- hexagonal Pd2Ge, +3% (0001) biaxial strain, out-of-plane dimension fixed: r2SCAN+SOC density of states N(E) averaged over approximately E_F ± 0.2 eV 0.251 states/eV per atom, strain energy 29.30 meV atom⁻¹, half-trace of the in-plane stress tensor (compression negative) 9.568 GPa
- ordered CaMgSe0.5S1.5 (space group Amm2): HSE06 E_f -1.83 eV atom⁻¹
- ZrMo3CN3 (space group Amm2): HSE06 theoretical band gap E_g 0.00 eV
- ordered ZnSe0.2Te0.8 (space group R3m): LC-ωPBE theoretical band gap E_g 6.05 eV